DFT results

Task: estimate the r2SCAN+rVV10 result for C₁₇H₁₂Cl₂N₂O₂Pb in P1̄.
Answer: occupation n_6p per Pb atom 1.0, DOS-weighted average of E − E_VBM over occupied Pb 6p states -2.60 eV, occupation n_2p per C atom 2.8, DOS-weighted average of E − E_VBM over occupied C 2p states -5.07 eV, occupation n_2p per O atom 4.7 and DOS-weighted average of E − E_VBM over occupied O 2p states -3.00 eV

Q: What does r2SCAN+U give for KCuFeP₂O₈ in P2₁/c?
A: The occupation n_3p per K atom is 6.0, the DOS-weighted average of E − E_VBM over occupied K 3p states is -11.34 eV, the occupation n_3d per Cu atom is 9.2, the DOS-weighted average of E − E_VBM over occupied Cu 3d states is -3.09 eV, the occupation n_3d per Fe atom is 5.6 and the DOS-weighted average of E − E_VBM over occupied Fe 3d states is -5.79 eV.